Computed values

Q: What does r²SCAN give for Lu2MnCo5B2 (P4/mbm) (remark: the magnetic order is undecided)?
A: The magnetic moment per atom is 0.00 Bohr magnetons per atom.

Q: What does r²SCAN+rVV10 give for GaAl3O6 (R3)?
A: The magnetic moment per atom is 0.00 Bohr magnetons per atom.

Task: estimate the r²SCAN result for VAsO4 (P21/m).
Answer: magnetic moment per atom 0.00 Bohr magnetons per atom

Task: estimate the r²SCAN result for Hf4TaCu3Tl (Cmcm).
Answer: magnetic moment per atom 0.00 Bohr magnetons per atom

Q: What does PBEsol give for Mg2Ta2Mo3N8 (Cmc21)?
A: The magnetic moment per atom is 0.00 Bohr magnetons per atom.

Q: What does HSE06+D3 give for CuBTe2 (P-3m1)?
A: The magnetic moment per atom is 0.00 Bohr magnetons per atom.

Task: estimate the r²SCAN result for rubidium hexaiodoplatinate (Fm-3m).
Answer: magnetic moment per atom 0.00 Bohr magnetons per atom

Q: What does r²SCAN give for La2W2O9 (P-1)?
A: The magnetic moment per atom is 0.00 Bohr magnetons per atom.

Task: estimate the r²SCAN result for Ta13Sn2C12 (R-3m).
Answer: magnetic moment per atom 0.00 Bohr magnetons per atom

Task: estimate the r²SCAN+rVV10 result for Li3MgGa4O7N (Cm).
Answer: magnetic moment per atom 0.00 Bohr magnetons per atom

Q: What does r²SCAN give for Cd2TiGeO6 (P21/c)?
A: The magnetic moment per atom is 0.00 Bohr magnetons per atom.

Task: estimate the HSE06 result for IrSi3As3 (Cm).
Answer: magnetic moment per atom 0.00 Bohr magnetons per atom

Q: What does r²SCAN give for La2OTe2 (Ibam)?
A: The magnetic moment per atom is 0.00 Bohr magnetons per atom.

Task: estimate the r²SCAN+rVV10 result for Hg2Cd (P63/mmc).
Answer: magnetic moment per atom 0.00 Bohr magnetons per atom

Task: estimate the PBEsol result for Y2GaSn (P21/m).
Answer: magnetic moment per atom 0.00 Bohr magnetons per atom

Q: What does r²SCAN give for Mg2VO3 (Immm)?
A: The magnetic moment per atom is 0.00 Bohr magnetons per atom.

Q: What does r²SCAN give for La2Ti3O9 (P-3c1)?
A: The magnetic moment per atom is 0.00 Bohr magnetons per atom.

Q: What does r²SCAN give for KCr21S36 (P-3m1) (remark: the magnetic order is undecided)?
A: The magnetic moment per atom is 0.95 Bohr magnetons per atom.

Q: What does r²SCAN give for TiMnGe (P-62m)?
A: The magnetic moment per atom is 0.86 Bohr magnetons per atom.

Task: estimate the r²SCAN+rVV10 result for KSc24Te27 (P-62m).
Answer: magnetic moment per atom 0.00 Bohr magnetons per atom

Task: estimate the r²SCAN result for Ni5Si3 (C2/c).
Answer: magnetic moment per atom 0.00 Bohr magnetons per atom

Task: estimate the r²SCAN result for Sr4Ag3As4 (P63/mmc).
Answer: magnetic moment per atom 0.00 Bohr magnetons per atom

Q: What does r²SCANh give for Ca17HgSb6(BO3)6 (P31m)?
A: The magnetic moment per atom is 0.00 Bohr magnetons per atom.

Q: What does r²SCAN give for Ir2SnSb2 (P63/mmc)?
A: The magnetic moment per atom is 0.00 Bohr magnetons per atom.

Task: estimate the r²SCAN result for ZrMoGa4 (C2/m).
Answer: magnetic moment per atom 0.00 Bohr magnetons per atom

Q: What does r²SCAN give for BaNb2O5 (Cmmm)?
A: The magnetic moment per atom is 0.00 Bohr magnetons per atom.

Q: What does PBEsol give for CaNi4Al (Cmmm)?
A: The magnetic moment per atom is 0.00 Bohr magnetons per atom.

Q: What does r²SCAN give for LiTi2SiO2 (P63/mmc)?
A: The magnetic moment per atom is 0.00 Bohr magnetons per atom.

Task: estimate the r²SCAN result for Ba38O39 (I4/m) (remark: the magnetic order is undecided).
Answer: magnetic moment per atom 0.01 Bohr magnetons per atom

Q: What does r²SCAN+rVV10 give for Lu2Ta2W3Re2 (I4/mmm)?
A: The magnetic moment per atom is 0.00 Bohr magnetons per atom.

Task: estimate the r²SCAN result for GdGa18B5N24 (P1) (remark: the magnetic order is undecided).
Answer: magnetic moment per atom 0.15 Bohr magnetons per atom

Task: estimate the r²SCAN+rVV10 result for Cs7SbTe2 (P21/m).
Answer: magnetic moment per atom 0.00 Bohr magnetons per atom